Computed values

We ran GGA-PBEsol on In3AlSbP2As [Ima2] and found that its average volume per atom is 26.9 Å³/atom.